Calculated properties

compound & system & theory & remark & infrared intensity (per cell, field normal to the surface) [km/mol] \\
\hline
OH-terminated amorphous SiO2 (4.1 OH nm⁻²) & band of the Si-O stretch of OH bonded to Si (mixed with the motion of the slab's own bonds; the lower in wavenumber of 2 such; one mode per cell) at the reacting site before the step O-H* + SiHCl3 → O-SiHCl2* + HCl, 1.5 nm² cell & rev-vdW-DF2 & not checked against measurements; one small patch, and a learned potential made the glass; less sure, as it couples to atoms that were held & 1.5 \\
clean Si(111)-2×2 with adatoms & band of the wag of SiH2 bonded to two Si (one mode per cell) at the reacting site after the step Si2H6(g) → Si2H5* + H* (at an adatom and the nearest rest atom (bare Si and bare Si)), 1.5 nm² cell & PBEsol & not checked against measurements; the product may have lower forms & 19 \\